Relaxed structures from a DFT study of one Hf atom on free-standing monolayer h-BN with a 21.8° tilt boundary of pentagons and heptagons, with N-N bonds

They can include metastable forms and reference structures, such as a clean host or a free molecule. Learned potentials proposed many of the starting structures, and made any amorphous part.

A slab (B48HfN48), relaxed in r2SCAN+rVV10:
97
Lattice="13.253 0 0 0 19.338 0 0 0 14" pbc="T T F"
N 2.366 8.49 5.098
N 8.993 8.491 5.074
B 7.594 8.837 5.136
B 3.199 9.666 5.139
B 9.825 9.667 5.13
B 0.968 10.496 5.135
B 7.595 10.496 5.131
N 2.367 10.841 5.068
N 8.994 10.842 5.069
B 0.968 8.836 5.155
N 4.639 9.667 5.363
N 11.266 9.668 5.361
N 6.599 11.459 5.45
N 13.225 11.46 5.45
B 9.477 7.249 5.512
B 2.852 7.253 5.549
N 6.597 7.877 5.465
N 13.225 7.877 5.487
B 5.188 8.263 5.507
B 11.815 8.264 5.506
B 5.189 11.074 5.487
B 11.816 11.075 5.488
B 2.852 12.086 5.499
B 9.479 12.087 5.501
N 4.279 7.122 5.707
N 10.905 7.12 5.683
N 4.279 12.217 5.664
N 10.906 12.219 5.666
B 0.456 12.813 5.74
B 7.084 12.812 5.739
N 1.877 6.232 5.847
N 8.5 6.227 5.798
B 0.457 6.53 5.799
B 7.08 6.526 5.764
N 1.877 13.11 5.781
N 8.505 13.111 5.782
B 4.744 5.784 6.01
B 11.366 5.787 5.996
B 4.744 13.556 5.962
B 11.371 13.558 5.964
N 6.149 13.867 6.022
N 12.776 13.869 6.025
N 6.149 5.472 6.062
N 12.774 5.474 6.091
B 2.357 14.417 6.136
B 8.984 14.419 6.133
N 10.412 4.726 6.214
B 2.359 4.926 6.198
B 8.978 4.923 6.157
N 3.793 14.619 6.204
N 10.42 14.623 6.204
N 3.793 4.721 6.26
B 6.618 15.207 6.315
B 13.245 15.208 6.324
N 1.404 3.857 6.436
N 8.031 3.854 6.416
B 0.001 4.147 6.399
B 6.618 4.132 6.36
N 1.404 15.483 6.38
N 8.031 15.485 6.371
B 4.275 15.932 6.535
B 10.901 15.936 6.539
N 5.688 3.059 6.612
N 12.31 3.054 6.644
B 4.277 3.405 6.58
B 10.886 3.431 6.601
N 5.687 16.278 6.567
N 12.314 16.283 6.58
B 1.882 2.517 6.699
B 8.49 2.523 6.722
B 1.875 16.814 6.672
B 8.499 16.816 6.666
N 0.984 1.349 6.761
N 7.592 1.362 6.809
B 6.182 1.682 6.806
B 12.836 1.668 6.817
N 3.304 2.392 6.846
N 3.3 16.94 6.819
N 9.925 16.944 6.82
B 6.182 17.652 6.773
B 12.812 17.653 6.797
N 0.966 17.974 6.775
N 7.59 17.974 6.766
N 9.928 2.397 6.88
B 1.545 19.33 6.929
N 5.167 0.71 7.02
N 5.168 18.619 7.015
B 8.156 19.331 6.954
N 11.793 0.709 7.051
B 3.795 1.101 7.073
B 3.796 18.225 7.062
B 10.411 18.226 7.089
N 11.789 18.62 7.06
B 10.4 1.099 7.185
N 2.935 19.331 7.197
N 9.542 19.322 7.239
Hf 11.593 2.512 8.932

A slab (B48HfN48, net moment 2 μB), relaxed in r2SCAN+rVV10:
97
Lattice="13.253 0 0 0 19.338 0 0 0 14" pbc="T T F"
N 9.004 8.544 5.177
N 2.383 8.579 5.171
B 0.981 8.917 5.255
B 7.607 8.892 5.269
B 9.824 9.721 5.292
B 7.582 10.548 5.337
N 8.983 10.895 5.283
B 3.199 9.748 5.355
B 0.959 10.566 5.419
N 2.354 10.918 5.423
B 2.883 7.319 5.541
N 13.241 7.934 5.506
N 11.263 9.71 5.535
B 9.499 7.285 5.553
N 6.621 7.923 5.578
B 5.21 8.318 5.625
B 11.826 8.303 5.576
N 4.638 9.721 5.583
B 0.486 6.577 5.716
N 10.927 7.143 5.696
N 4.308 7.171 5.729
N 6.577 11.485 5.721
N 8.539 6.245 5.808
N 1.912 6.282 5.756
B 7.12 6.559 5.799
B 5.171 11.11 5.803
B 11.798 11.104 5.785
N 13.207 11.49 5.817
B 9.454 12.109 5.803
N 12.81 5.507 5.933
B 11.397 5.789 5.909
B 2.409 4.967 6.029
N 6.197 5.492 6.034
B 4.793 5.824 5.964
B 2.823 12.12 5.975
N 10.876 12.224 6.033
N 2.993 19.332 6.002
B 3.867 1.089 6.106
B 0.038 4.169 6.149
N 10.458 4.697 6.111
N 3.844 4.753 6.112
B 9.027 4.916 6.088
N 4.255 12.226 6.118
B 7.047 12.823 6.061
N 8.465 13.112 6.104
N 3.362 2.384 6.223
B 4.346 3.411 6.231
N 1.454 3.896 6.202
B 6.686 4.131 6.23
N 5.229 0.692 6.277
B 1.942 2.557 6.314
N 5.755 3.044 6.322
N 12.368 3.092 6.349
N 8.098 3.831 6.309
B 0.422 12.809 6.256
N 1.839 13.118 6.349
B 1.64 0.05 6.425
B 6.263 1.653 6.444
B 10.942 3.361 6.38
B 4.705 13.56 6.424
N 6.112 13.864 6.399
B 3.807 18.238 6.367
N 5.193 18.619 6.423
N 1.034 1.415 6.537
B 11.323 13.52 6.501
B 8.93 14.394 6.53
B 8.581 2.479 6.583
B 6.587 15.208 6.624
N 7.665 1.333 6.699
B 12.851 1.766 6.661
N 10.013 2.297 6.688
N 12.731 13.814 6.657
B 2.295 14.44 6.711
N 3.749 14.619 6.711
N 7.993 15.477 6.7
B 6.202 17.673 6.719
N 10.341 14.552 6.77
B 4.245 15.964 6.776
N 5.664 16.299 6.764
N 3.262 17.005 6.754
B 1.814 16.897 6.935
N 7.605 17.988 6.948
N 1.059 18.178 6.946
N 1.321 15.512 7.016
B 8.466 16.795 7.05
B 8.239 19.331 7.05
N 11.962 0.808 7.211
B 10.535 1.034 7.167
B 13.17 15.101 7.179
B 10.758 15.765 7.401
N 9.813 16.86 7.53
N 9.609 19.328 7.534
N 12.143 15.912 7.808
B 10.263 18.124 8.023
Hf 13.216 19.064 8.432
B 12.39 17.069 8.605
N 11.449 18.113 8.829

A slab (B48HfN48, net moment 2 μB), relaxed in r2SCAN+rVV10:
97
Lattice="13.253 0 0 0 19.338 0 0 0 14" pbc="T T F"
N 3.008 19.273 5.442
B 3.877 1.048 5.482
N 3.369 2.362 5.542
N 5.235 0.657 5.734
B 1.948 2.544 5.687
N 12.357 3.091 5.736
B 4.341 3.384 5.789
N 1.455 3.891 5.762
B 0.036 4.179 5.796
B 1.657 0.026 5.884
N 1.034 1.399 5.88
N 5.747 3.016 5.897
B 10.933 3.358 5.881
B 3.817 18.205 5.915
B 6.255 1.626 5.958
B 12.844 1.745 5.967
N 8.085 3.815 6.032
B 6.673 4.104 6.047
N 3.841 4.725 5.978
N 10.448 4.713 5.966
B 2.407 4.958 5.965
N 12.806 5.524 6.002
N 5.207 18.589 5.974
N 10.005 2.27 6.062
B 8.573 2.455 6.108
B 9.018 4.912 6.103
B 11.393 5.802 6.127
N 7.653 1.317 6.236
N 6.186 5.461 6.223
B 4.784 5.787 6.246
N 1.909 6.27 6.261
B 0.483 6.569 6.315
N 8.528 6.231 6.38
N 3.266 17.02 6.444
N 11.96 0.783 6.519
B 7.109 6.522 6.484
N 4.306 7.124 6.547
N 10.923 7.127 6.482
B 6.2 17.692 6.466
B 10.54 1.032 6.563
B 2.874 7.263 6.645
N 1.087 18.238 6.571
B 8.236 0.023 6.679
B 9.499 7.242 6.687
N 13.237 7.886 6.704
B 11.824 8.259 6.749
B 4.242 16.009 6.729
N 5.664 16.334 6.69
B 1.829 16.966 6.73
N 7.594 18.027 6.744
N 6.61 7.855 6.836
B 5.201 8.252 6.84
B 6.584 15.24 6.851
N 7.992 15.515 6.914
N 6.108 13.88 6.972
B 8.929 14.424 7.026
N 3.746 14.69 7.013
N 9.618 0.079 7.116
B 0.971 8.809 7.13
N 4.635 9.641 7.111
N 11.268 9.637 7.051
B 11.805 11.052 7.12
N 10.885 12.199 7.099
B 7.042 12.791 7.083
N 8.46 13.077 7.055
B 4.7 13.59 7.057
B 2.299 14.518 7.119
N 1.331 15.634 7.125
B 8.458 16.872 7.053
N 9.007 8.437 7.223
N 2.367 8.463 7.157
B 7.607 8.783 7.219
B 5.164 11.056 7.167
N 6.573 11.416 7.213
N 13.209 11.435 7.23
B 9.453 12.046 7.205
N 4.251 12.221 7.176
B 0.43 12.822 7.224
B 11.336 13.57 7.154
N 12.741 13.896 7.203
N 10.348 14.629 7.169
B 3.191 9.629 7.296
B 9.828 9.611 7.28
B 2.824 12.087 7.328
N 1.846 13.151 7.255
B 0.957 10.442 7.384
B 7.582 10.426 7.39
B 13.185 15.265 7.404
N 2.349 10.78 7.519
N 8.98 10.759 7.468
B 10.763 15.933 7.562
N 9.8 17.013 7.552
B 10.276 18.334 7.804
Hf 13.243 0.007 7.916
N 12.159 16.165 7.883
B 12.426 17.428 8.469
N 11.488 18.49 8.558

A slab (B48HfN48, net moment 2 μB), relaxed in r2SCAN+rVV10:
97
Lattice="13.253 0 0 0 19.338 0 0 0 14" pbc="T T F"
N 3.009 19.322 4.875
B 3.869 1.091 5.019
B 3.848 18.21 5.148
N 5.236 0.689 5.185
N 3.348 2.379 5.226
B 1.665 0.031 5.346
N 5.23 18.6 5.255
B 1.919 2.518 5.413
N 1.012 1.357 5.471
B 6.238 1.647 5.494
B 4.321 3.389 5.512
N 3.335 16.947 5.498
N 5.734 3.032 5.553
N 1.445 3.855 5.639
B 12.83 1.639 5.701
N 12.356 3.02 5.672
B 10.936 3.323 5.73
B 0.031 4.119 5.739
B 6.207 17.673 5.727
N 7.627 1.324 5.764
N 9.982 2.249 5.772
B 8.554 2.459 5.767
N 8.078 3.819 5.759
B 6.664 4.108 5.764
N 3.832 4.714 5.788
N 10.455 4.681 5.836
B 2.396 4.925 5.84
B 4.294 15.945 5.833
B 1.927 16.867 5.8
N 1.145 18.097 5.803
B 9.023 4.898 5.911
N 5.704 16.292 5.856
N 11.871 0.6 6.043
N 6.186 5.459 5.986
N 12.808 5.468 5.951
B 4.78 5.775 6.038
B 11.4 5.763 6.025
B 6.622 15.211 6.086
N 7.576 18.012 6.098
B 8.171 0.026 6.183
B 10.475 0.976 6.202
N 1.908 6.233 6.169
N 8.536 6.219 6.195
B 0.486 6.526 6.224
N 3.788 14.64 6.165
N 8.028 15.502 6.168
N 1.389 15.566 6.171
B 7.115 6.514 6.261
N 4.308 7.111 6.342
N 10.933 7.105 6.321
B 4.738 13.558 6.338
N 6.146 13.856 6.269
B 2.345 14.46 6.282
B 8.46 16.864 6.335
B 8.965 14.419 6.359
N 10.386 14.645 6.437
B 13.213 15.292 6.387
B 2.879 7.244 6.488
B 9.508 7.233 6.495
N 13.248 7.867 6.547
B 11.837 8.245 6.542
B 7.076 12.785 6.505
N 8.494 13.08 6.494
B 11.366 13.578 6.492
N 12.772 13.908 6.479
N 12.218 16.338 6.542
N 6.622 7.857 6.58
B 5.212 8.246 6.566
N 4.28 12.209 6.578
N 10.912 12.209 6.595
B 0.457 12.827 6.61
N 1.877 13.131 6.566
B 10.826 15.989 6.631
N 11.284 9.645 6.746
B 5.191 11.053 6.692
B 11.826 11.06 6.704
N 6.601 11.425 6.733
B 9.482 12.058 6.725
N 9.49 0.086 6.78
N 4.652 9.645 6.757
N 13.233 11.451 6.773
B 2.854 12.083 6.754
N 9.811 17.016 6.843
B 0.986 8.815 6.911
B 7.618 8.801 6.936
Hf 12.741 18.279 6.891
N 2.384 8.468 6.959
N 9.017 8.455 6.976
B 3.211 9.642 6.976
B 9.844 9.63 6.972
B 0.979 10.469 7.017
B 7.604 10.453 7.008
N 2.376 10.812 7.105
N 9.002 10.794 7.083
B 10.043 18.282 7.449
N 11.004 18.429 8.507
B 12.124 18.573 9.126

A slab (B48HfN48), relaxed in r2SCAN+rVV10:
97
Lattice="13.253 0 0 0 19.338 0 0 0 14" pbc="T T F"
N 2.371 8.494 5.172
N 8.994 8.495 5.164
B 0.973 8.839 5.23
B 7.596 8.841 5.232
B 3.203 9.67 5.237
B 9.826 9.671 5.224
B 0.973 10.498 5.234
B 7.595 10.5 5.239
N 2.372 10.848 5.182
N 8.993 10.847 5.173
N 4.642 9.67 5.471
N 11.267 9.67 5.451
B 2.854 7.253 5.619
B 9.48 7.254 5.607
N 6.6 7.881 5.56
N 13.228 7.88 5.555
B 5.191 8.264 5.601
B 11.818 8.264 5.588
B 5.192 11.073 5.616
B 11.817 11.073 5.591
N 6.601 11.459 5.576
N 13.228 11.456 5.558
B 2.856 12.082 5.643
B 9.478 12.085 5.621
N 4.281 7.123 5.788
N 10.908 7.123 5.774
N 4.282 12.213 5.816
N 10.905 12.214 5.783
N 1.879 6.232 5.909
N 8.505 6.233 5.898
B 0.459 6.53 5.86
B 7.084 6.53 5.857
B 0.458 12.801 5.866
B 7.085 12.809 5.878
N 1.881 13.103 5.941
N 8.507 13.108 5.919
N 6.15 5.478 6.15
B 4.744 5.787 6.093
B 11.372 5.788 6.084
B 4.748 13.548 6.127
B 11.369 13.546 6.092
N 12.772 13.852 6.133
N 12.777 5.477 6.153
N 6.153 13.862 6.175
N 3.793 4.724 6.343
N 10.42 4.726 6.329
B 2.358 4.926 6.273
B 8.984 4.927 6.255
B 2.368 14.395 6.328
B 8.985 14.412 6.284
B 6.618 4.138 6.442
N 3.797 14.609 6.389
N 10.424 14.614 6.362
N 1.405 3.861 6.521
N 8.029 3.862 6.495
B 13.246 4.139 6.457
B 6.624 15.204 6.462
B 13.242 15.169 6.484
N 8.035 15.48 6.521
N 1.401 15.47 6.582
N 5.687 3.066 6.695
N 12.314 3.067 6.704
B 4.275 3.41 6.674
B 10.901 3.413 6.661
B 4.288 15.933 6.684
B 10.89 15.923 6.709
N 5.697 16.28 6.699
B 1.876 2.53 6.82
B 8.498 2.529 6.78
N 12.324 16.274 6.75
B 8.501 16.817 6.799
N 0.966 1.367 6.925
N 7.59 1.367 6.87
B 6.182 1.691 6.886
B 12.808 1.692 6.906
N 9.922 2.406 6.932
B 1.9 16.807 6.916
B 6.187 17.659 6.888
B 12.8 17.679 6.938
N 7.596 17.979 6.879
B 8.157 0.006 7.028
N 3.301 2.402 6.966
N 3.327 16.947 6.952
N 9.928 16.943 6.955
N 0.964 17.976 6.956
B 1.541 0.014 7.1
N 5.168 0.722 7.122
N 11.782 0.726 7.103
N 5.173 18.632 7.113
N 11.775 18.645 7.089
B 3.796 1.113 7.195
B 10.411 1.118 7.157
B 3.805 18.237 7.183
B 10.411 18.242 7.16
N 2.937 0.003 7.339
N 9.55 0.009 7.283
Hf 0.402 16.117 8.835

A slab (B48HfN48), relaxed in r2SCAN+rVV10:
97
Lattice="13.253 0 0 0 19.338 0 0 0 14" pbc="T T F"
N 9.535 0 5.746
N 2.93 0 5.757
B 3.789 1.108 5.902
B 10.384 1.109 5.939
B 3.789 18.23 5.904
B 10.385 18.228 5.934
B 8.141 0 6.039
N 5.162 0.715 5.954
N 11.777 0.711 6.003
N 5.162 18.623 5.955
N 11.777 18.627 5.997
B 1.546 0 6.064
N 0.976 1.352 6.246
N 7.583 1.362 6.209
B 6.173 1.684 6.204
N 3.297 2.395 6.16
N 9.915 2.402 6.163
N 3.297 16.944 6.162
N 9.915 16.935 6.157
B 6.173 17.654 6.203
N 0.977 17.986 6.249
N 7.584 17.975 6.207
B 1.875 2.516 6.343
B 8.488 2.525 6.317
B 1.875 16.823 6.346
B 8.488 16.813 6.313
B 12.821 1.662 6.372
N 5.681 3.058 6.415
N 5.681 16.28 6.416
B 12.821 17.678 6.379
N 12.306 3.041 6.514
B 4.269 3.402 6.456
B 10.896 3.397 6.496
B 4.269 15.936 6.458
B 10.896 15.94 6.493
N 12.306 16.297 6.515
N 8.023 3.854 6.619
N 8.023 15.484 6.616
N 1.4 3.841 6.667
B 6.611 4.13 6.676
B 13.241 4.117 6.743
B 6.611 15.208 6.675
B 13.241 15.221 6.744
N 1.4 15.498 6.67
N 3.787 4.712 6.804
N 10.414 4.711 6.817
N 3.787 14.626 6.805
N 10.414 14.627 6.813
B 2.352 4.912 6.893
B 8.977 4.917 6.872
B 2.352 14.427 6.895
B 8.977 14.421 6.869
N 6.143 5.469 6.975
N 12.771 5.461 7.018
B 4.737 5.778 7.044
B 4.737 13.56 7.044
N 6.143 13.869 6.975
N 12.771 13.877 7.018
B 11.366 5.774 7.07
B 11.366 13.564 7.068
N 1.873 6.22 7.244
N 8.499 6.224 7.223
N 1.873 13.118 7.245
N 8.499 13.113 7.221
B 0.452 6.519 7.292
B 7.077 6.524 7.263
N 4.274 7.117 7.345
N 4.274 12.221 7.346
B 0.452 12.819 7.292
B 7.077 12.814 7.262
N 10.902 7.115 7.357
N 10.902 12.223 7.355
B 2.847 7.248 7.516
B 9.473 7.248 7.511
B 5.184 8.261 7.523
B 11.812 8.26 7.538
B 5.184 11.077 7.523
B 11.812 11.078 7.538
B 2.847 12.091 7.516
B 9.473 12.09 7.509
N 6.593 7.876 7.555
N 13.221 7.874 7.574
N 6.594 11.462 7.554
N 13.221 11.464 7.574
N 4.636 9.669 7.655
N 11.263 9.669 7.665
N 2.363 8.493 7.943
N 8.988 8.493 7.938
B 0.965 8.839 7.886
B 7.589 8.839 7.874
B 3.195 9.669 7.884
B 9.82 9.669 7.884
B 0.965 10.499 7.886
B 7.589 10.499 7.873
N 2.363 10.845 7.943
N 8.988 10.845 7.937
Hf 11.7 19.329 8.254

A slab (B48HfN48, net moment 2 μB), relaxed in r2SCAN+rVV10:
97
Lattice="13.253 0 0 0 19.338 0 0 0 14" pbc="T T F"
N 2.359 8.511 5.086
N 8.982 8.512 5.085
B 0.961 8.858 5.141
B 7.583 8.858 5.15
B 3.191 9.688 5.143
B 9.814 9.688 5.137
B 0.961 10.517 5.137
B 7.583 10.518 5.147
N 2.359 10.864 5.081
N 8.982 10.863 5.081
N 4.63 9.688 5.373
N 11.257 9.688 5.358
B 2.843 7.269 5.524
B 9.467 7.267 5.512
N 6.588 7.895 5.47
N 13.216 7.896 5.459
B 5.178 8.28 5.507
B 11.806 8.281 5.49
B 5.178 11.097 5.502
B 11.806 11.096 5.485
N 6.588 11.482 5.464
N 13.216 11.48 5.451
B 2.843 12.108 5.515
B 9.467 12.109 5.503
N 4.269 7.136 5.693
N 10.896 7.135 5.67
N 4.269 12.241 5.683
N 10.896 12.242 5.661
B 0.449 12.832 5.743
B 7.07 12.836 5.749
N 1.869 6.245 5.807
N 8.493 6.242 5.794
B 0.449 6.545 5.755
B 7.07 6.541 5.759
N 1.869 13.133 5.794
N 8.493 13.135 5.783
N 6.138 5.487 6.049
N 12.767 5.49 6.034
B 4.731 5.796 5.996
B 11.361 5.797 5.965
B 4.731 13.582 5.983
B 11.361 13.58 5.952
N 6.138 13.891 6.037
N 12.767 13.888 6.02
B 8.97 4.934 6.139
B 8.97 14.444 6.126
N 10.408 4.73 6.201
B 2.349 4.939 6.173
B 2.349 14.439 6.159
N 3.782 14.646 6.236
N 10.408 14.649 6.187
B 6.603 4.145 6.339
B 13.24 4.155 6.336
N 3.782 4.732 6.25
B 6.603 15.233 6.326
B 13.241 15.223 6.322
N 1.396 3.873 6.42
N 8.018 3.867 6.38
N 1.396 15.505 6.405
N 8.018 15.511 6.367
B 10.889 3.421 6.532
B 10.889 15.956 6.52
N 5.675 3.075 6.603
N 12.299 3.083 6.565
B 4.26 3.418 6.603
B 4.26 15.96 6.59
N 5.675 16.302 6.592
N 12.299 16.295 6.552
B 8.482 2.536 6.671
B 8.482 16.841 6.662
N 7.58 1.376 6.768
B 6.165 1.697 6.792
B 12.826 1.738 6.796
N 9.914 2.407 6.827
B 1.871 2.551 6.766
B 1.871 16.826 6.755
N 9.914 16.969 6.818
B 12.826 17.639 6.788
B 6.165 17.68 6.785
N 7.58 18 6.762
B 8.138 0.019 6.935
N 0.952 1.399 6.886
N 3.292 2.419 6.94
N 3.292 16.958 6.93
N 0.952 17.978 6.88
N 5.16 0.732 7.041
N 5.16 18.645 7.037
N 11.784 0.739 7.074
B 10.383 1.13 7.106
B 10.383 18.245 7.103
N 11.784 18.637 7.073
N 9.535 0.019 7.23
B 3.785 1.119 7.189
B 3.785 18.257 7.184
B 1.506 0.018 7.389
N 2.954 0.018 7.425
Hf 13.016 0.019 8.919

A slab (B48HfN48), relaxed in r2SCAN+rVV10:
97
Lattice="13.253 0 0 0 19.338 0 0 0 14" pbc="T T F"
N 2.361 8.495 5.018
N 8.978 8.495 5.038
N 2.361 10.847 5.018
N 8.979 10.845 5.02
B 0.962 8.842 5.069
B 7.58 8.841 5.105
B 3.192 9.672 5.082
B 9.812 9.671 5.079
B 0.962 10.502 5.069
B 7.581 10.501 5.093
N 4.631 9.671 5.316
N 11.256 9.671 5.288
B 2.844 7.249 5.446
N 6.586 7.877 5.427
N 13.215 7.877 5.375
B 11.805 8.263 5.415
B 5.178 11.083 5.442
B 11.806 11.083 5.407
N 6.587 11.469 5.403
N 13.216 11.466 5.373
B 2.844 12.094 5.445
B 9.466 12.097 5.427
B 9.464 7.25 5.462
B 5.177 8.263 5.452
N 4.269 7.115 5.625
N 10.895 7.116 5.602
N 4.27 12.228 5.617
N 10.896 12.23 5.576
N 1.868 6.222 5.708
B 0.447 6.524 5.655
B 7.069 6.524 5.719
B 0.448 12.822 5.655
B 7.071 12.826 5.679
N 1.869 13.119 5.712
N 8.492 13.126 5.702
N 8.491 6.226 5.756
N 12.764 5.465 5.921
B 4.732 5.775 5.931
B 11.357 5.775 5.884
B 4.732 13.571 5.913
B 11.36 13.574 5.853
N 12.766 13.881 5.915
N 6.138 5.466 6.007
N 6.139 13.882 5.968
B 8.971 14.439 6.032
N 10.404 4.712 6.149
B 2.348 4.916 6.066
B 8.968 4.919 6.109
B 2.349 14.428 6.07
N 10.407 14.643 6.079
B 13.235 4.128 6.201
N 3.78 4.709 6.165
N 3.783 14.635 6.158
B 13.239 15.219 6.211
N 1.393 3.847 6.287
B 6.606 4.126 6.312
B 6.605 15.225 6.26
N 1.396 15.491 6.3
N 8.019 15.506 6.285
N 12.289 3.059 6.432
N 8.023 3.85 6.373
B 10.89 15.958 6.398
N 12.301 16.292 6.443
B 4.259 3.397 6.526
B 10.883 3.405 6.488
B 4.26 15.949 6.52
N 5.677 16.293 6.54
B 1.87 2.534 6.642
N 5.674 3.057 6.571
B 1.865 16.817 6.643
B 8.487 16.839 6.574
B 12.796 1.718 6.689
B 8.492 2.522 6.692
N 9.917 16.974 6.682
B 12.816 17.642 6.71
N 7.581 17.996 6.722
N 0.944 1.378 6.751
N 7.583 1.366 6.789
B 6.162 1.681 6.786
N 3.283 2.394 6.836
N 3.288 16.944 6.849
B 6.164 17.67 6.755
N 0.956 17.953 6.754
B 8.153 0.008 6.928
N 9.928 2.397 6.869
N 5.145 0.716 7.026
B 10.41 18.242 6.997
N 5.148 18.626 7.036
N 11.786 18.614 6.965
B 3.763 1.1 7.126
B 3.767 18.236 7.138
N 9.555 0.007 7.224
N 11.835 0.714 7.189
B 10.412 1.12 7.174
B 1.465 19.315 7.192
N 2.912 0.001 7.354
Hf 0.07 1.001 8.982

A slab (B48HfN48, net moment 2 μB), relaxed in r2SCAN+rVV10:
97
Lattice="13.253 0 0 0 19.338 0 0 0 14" pbc="T T F"
N 2.389 10.82 4.935
N 8.99 10.818 4.94
N 2.389 8.465 4.954
N 8.99 8.467 4.957
B 0.99 8.813 4.977
B 7.594 8.811 5.039
B 3.218 9.643 5.017
B 9.825 9.643 4.987
B 0.99 10.472 4.964
B 7.594 10.474 5.029
N 11.273 9.644 5.171
N 13.237 11.44 5.238
B 9.479 7.209 5.34
N 6.604 7.838 5.35
N 13.237 7.849 5.262
B 11.823 8.229 5.291
N 4.655 9.644 5.258
B 11.823 11.06 5.274
N 6.604 11.45 5.33
B 9.479 12.08 5.313
B 2.868 7.215 5.383
B 5.198 8.227 5.39
B 5.198 11.061 5.374
B 2.868 12.074 5.353
N 10.912 12.212 5.437
N 10.912 7.077 5.465
N 4.292 12.212 5.541
B 0.471 12.795 5.515
N 1.892 6.187 5.638
N 8.507 6.176 5.618
B 0.471 6.496 5.551
B 7.087 6.476 5.614
N 4.292 7.078 5.569
B 7.087 12.814 5.584
N 1.893 13.105 5.599
N 8.507 13.115 5.584
B 11.374 13.557 5.715
N 12.785 5.443 5.802
B 11.374 5.734 5.753
B 4.755 13.559 5.836
N 12.785 13.849 5.76
N 6.161 5.415 5.916
B 4.755 5.732 5.87
N 6.16 13.876 5.883
B 8.982 14.428 5.926
N 10.416 4.668 6.02
B 2.371 4.885 6.038
B 8.983 4.864 5.963
B 2.371 14.407 5.997
N 10.416 14.624 5.978
N 3.805 4.669 6.133
N 3.805 14.623 6.094
B 0.006 15.159 6.13
N 8.045 3.787 6.237
B 0.006 4.133 6.173
B 6.629 4.07 6.219
B 6.629 15.221 6.186
N 8.045 15.504 6.202
N 1.412 3.836 6.316
N 1.412 15.457 6.274
B 10.892 15.906 6.415
N 5.701 3.005 6.531
N 12.312 3.116 6.502
B 4.28 3.356 6.514
B 10.892 3.386 6.456
B 4.28 15.935 6.479
N 12.312 16.176 6.46
N 5.7 16.285 6.501
B 8.525 2.468 6.606
B 8.525 16.821 6.578
B 1.864 2.521 6.734
B 1.864 16.769 6.701
N 7.633 1.309 6.788
B 6.2 1.629 6.78
N 9.945 2.349 6.817
N 3.294 16.917 6.847
N 9.946 16.94 6.784
B 6.2 17.659 6.762
N 7.633 17.978 6.773
N 3.294 2.372 6.878
N 0.91 1.417 7.014
N 0.91 17.87 6.991
N 5.159 18.597 7.044
B 8.258 19.312 7.015
N 5.159 0.689 7.054
B 12.783 1.909 7.134
B 12.783 17.377 7.104
B 3.773 1.077 7.167
B 3.773 18.208 7.151
B 1.45 19.31 7.358
N 2.91 19.31 7.399
B 10.454 1.189 7.477
B 10.454 18.092 7.458
N 9.658 19.309 7.477
N 11.817 18.029 7.95
N 11.816 1.247 7.972
Hf 12.82 19.298 9.065

A slab (B48HfN48), relaxed in r2SCAN+rVV10:
97
Lattice="13.253 0 0 0 19.338 0 0 0 14" pbc="T T F"
N 2.373 8.488 5.013
N 8.991 8.49 5.019
N 2.373 10.84 5.023
N 8.99 10.84 5.043
B 0.974 8.833 5.066
B 7.593 8.834 5.092
B 3.204 9.663 5.082
B 9.824 9.664 5.08
B 0.974 10.493 5.073
B 7.592 10.494 5.109
N 4.643 9.663 5.317
N 11.268 9.663 5.289
B 2.856 7.24 5.437
B 9.478 7.237 5.421
N 6.599 7.866 5.4
N 13.228 7.868 5.367
B 5.19 8.251 5.439
B 11.818 8.251 5.403
B 11.817 11.071 5.421
N 6.599 11.457 5.435
N 13.227 11.457 5.382
B 5.189 11.071 5.459
B 2.856 12.084 5.456
B 9.476 12.084 5.47
B 0.46 6.511 5.645
N 4.282 7.106 5.61
N 10.908 7.104 5.569
N 4.281 12.218 5.636
N 10.907 12.217 5.611
N 1.881 6.214 5.701
N 8.504 6.208 5.694
B 7.083 6.508 5.673
B 0.459 12.809 5.666
B 7.081 12.809 5.73
N 1.88 13.111 5.722
B 11.372 5.759 5.843
N 8.503 13.108 5.768
N 12.778 5.452 5.904
B 4.745 5.762 5.904
B 4.744 13.557 5.944
B 11.369 13.558 5.896
N 12.776 13.868 5.933
B 8.983 4.894 6.024
N 6.151 5.451 5.961
N 6.151 13.867 6.02
N 3.795 4.698 6.147
N 10.42 4.69 6.069
B 2.361 4.905 6.059
B 2.36 14.416 6.081
B 8.98 14.414 6.122
B 13.251 4.113 6.199
N 3.793 14.623 6.181
N 10.416 14.621 6.161
B 13.247 15.204 6.214
N 1.409 3.842 6.288
N 8.031 3.827 6.277
B 6.617 4.108 6.252
B 6.618 15.207 6.325
N 1.405 15.485 6.301
N 12.313 3.041 6.432
B 10.902 3.375 6.388
N 8.035 15.483 6.385
N 12.302 16.274 6.441
N 5.689 3.04 6.532
B 4.272 3.384 6.509
B 4.271 15.936 6.541
B 10.896 15.928 6.498
B 1.877 2.516 6.633
B 8.499 2.494 6.568
N 5.686 16.276 6.583
N 7.593 1.338 6.72
N 0.968 1.381 6.747
B 12.828 1.691 6.702
N 9.929 2.36 6.673
B 1.882 16.799 6.654
B 8.504 16.811 6.701
B 12.809 17.616 6.696
B 6.176 1.664 6.752
N 3.3 2.389 6.838
N 3.296 16.939 6.849
B 6.174 17.653 6.794
N 0.956 17.956 6.758
N 7.595 17.968 6.795
N 9.94 16.937 6.878
B 8.166 19.326 6.929
N 5.16 0.709 7.034
N 11.799 0.72 6.961
B 10.422 1.092 6.992
N 5.157 18.618 7.031
B 3.779 1.099 7.133
B 3.776 18.235 7.133
B 1.478 0.021 7.191
B 10.425 18.215 7.178
N 11.847 18.621 7.191
N 9.567 19.328 7.224
N 2.924 19.335 7.354
Hf 0.078 18.343 8.987
